Formula; Space group; System; Theory; Computed VBM–CBM gap [eV]; experiment
W₂B; I4/mcm; pressure: 6 GPa; r2SCAN+SOC; 0.00; W2B (I4/mcm) at ambient pressure: band gap = 0 eV (a metal, no gap)
hexachlorobenzene (C₆Cl₆); -; -; TASK; 4.30; -
HfCu4Zn; F-43m; -; GGA-PBEsol; 0.00; -
ordered NaSi₀.₇₅Ge₀.₂₅; Pmm2; (010) in-plane biaxial strain of +1%, no out-of-plane cell relaxation; r2SCAN-L; 0.00; -
Zn₃Mg₂SeSTe₃; C222₁; -; GGA-PBEsol; 1.55; -
stannite Cu2ZnGeS4; I-42m; +3% uniaxial strain along [001], other dimensions held; HSE; 1.70; unstrained Cu2ZnGeS4 (stannite, I-42m): band gap = 2.25 eV (300 K, direct)
Ni₃CoSe₂S₂; Cmm2; -; DFT-LDA; 0.00; -
BaSb₃; P2₁/c; pressure: 6 GPa; GGA-PBEsol; 0.00; -
Ge₂Ga₂S₅; P-3m1; (0001) in-plane biaxial strain of -3.6%, no out-of-plane cell relaxation; DFT-LDA; 0.00; -
PbCd₄S₃Te₂; Cm; fixed Cd₄HgS₃Te₂ cell; HSE; 1.83; -
Ga₃AlS₄Cl₄; Cm; -; HSE06+D3; 4.62; -
C₈H₂₄Ga₂N₂; P2₁/c; -; HSE06+D3; 6.23; -